| Crystal | Symmetry | System | Method | Remark | Result |
|---|---|---|---|---|---|
| Ir₃CoHf₄Sb₄ | P4̄3m | +3% uniaxial strain along [111] | DFT-r2SCAN | - | hole eff. mass (directional harmonic avg.) 0.308 m_0; E(ε) − E(0) 11.30 meV/atom; tension-positive uniaxial stress 5.928 GPa |
| Zn₂SSe | R3m | - | rSCAN | - | hole eff. mass (directional harmonic avg.) 0.331 m_0 |
| A-type Y₂O₃ | - | +0.5% biaxial strain in the (0001) plane | DFT-PBE | - | hole eff. mass (directional harmonic avg.) 0.920 m_0; E(ε) − E(0) 0.589 meV/atom; average of the two in-plane principal stresses (tension taken as positive) 1.365 GPa |
| BP | P6̄m2 | -1% biaxial strain in the (0001) plane | LDA (VWN) | doubtful: the k-points may have missed a band edge, or a crossing of bands | hole eff. mass (directional harmonic avg.) 0.194 m_0 |
| AlInP₂ | R3m | +2% biaxial strain in the (0001) plane, other dimensions held | DFT-PBE | - | hole eff. mass (directional harmonic avg.) 0.275 m_0; E(ε) − E(0) 9.577 meV/atom; average of the two in-plane principal stresses (tension taken as positive) 3.118 GPa |
| ilmenite-type MgGeO₃ | - | at 2.5 GPa | DFT-r2SCAN | - | hole eff. mass (directional harmonic avg.) 1.948 m_0 |
| Sn₂GeSiO₈ | I4̄ | +1.5% biaxial strain in the (100) plane | DFT-PBEsol | doubtful | hole eff. mass (directional harmonic avg.) 0.843 m_0 |
| Mg₃PbS₄ | R3m | - | DFT-PBE | doubtful | hole eff. mass (directional harmonic avg.) 2.279 m_0 |
| Ge₂ZrSiO₆ | Pmm2 | - | DFT-PBEsol | - | hole eff. mass (directional harmonic avg.) 0.581 m_0 |
| InSe | - | 2D form, +4.8% biaxial strain in its plane | DFT (LDA) | doubtful | hole eff. mass (directional harmonic avg.) 1.772 m_0 |
| NbInBa₂O₆ | P4/mmm | +3% biaxial strain in the (001) plane | DFT-r2SCAN | - | hole eff. mass (directional harmonic avg.) 0.685 m_0 |
| VTaO₅ | P2/m | - | DFT-PBEsol | doubtful | hole eff. mass (directional harmonic avg.) 2.249 m_0 |
| Na2SrSiS4 | P-42c | - | DFT-r2SCAN | - | hole eff. mass (directional harmonic avg.) 1.342 m_0; energy relative to the ordered I4̄2m structure 117.9 meV/atom |
| Zn₅SSe₄ | R3m | +1% biaxial strain in the (0001) plane | DFT-PBEsol | - | hole eff. mass (directional harmonic avg.) 0.245 m_0; E(ε) − E(0) 1.336 meV/atom |
| Mg2HgSe2S | Cmc21 | - | DFT-r2SCAN | - | hole eff. mass (directional harmonic avg.) 0.512 m_0 |
| Ti₂SrBaO₆ | Fm3̄m | +1.5% biaxial strain in the (001) plane | DFT-r2SCAN | doubtful | hole eff. mass (directional harmonic avg.) 1.192 m_0 |